First-principles data

A neutral silicon vacancy (next to 4 Ge) in monoclinic Ge₄Si₃C₃ [No. 8] (30-atom cell, chemical potentials of the pure elements) was studied in r2SCAN meta-GGA (remark: doubtful: the cell's symmetry or starting geometry may have kept it from a lower structure), where its defect formation energy equals -0.80 eV.